Calculated properties

GGA-PBEsol predicts that monoclinic CuZrF₆(001) surface (C2/m, no. 12) (slab thickness = 8.3 Å) has a largest local magnetic moment (spin contribution) of 0.760 μ_B.

r²SCAN predicts that Ge_B in tetragonal RbBC₄N₄ (I4₁/a, no. 88) (1 out of 4) (remark: doubtful: the cell's symmetry or starting geometry may have kept it from a lower structure) has a largest local magnetic moment (spin contribution) of 0.076 μ_B.